Computed values

rev-vdW-DF2 predicts that CHCH2OH on Ru(0001) has a Bader net charge Q_ads of -0.41 e, a work-function difference between the surface with and without the adsorbate, one adsorbate per 1.02 nm² of -0.65 eV and a top harmonic vibrational frequency of the adsorbed species of 3492 cm⁻¹.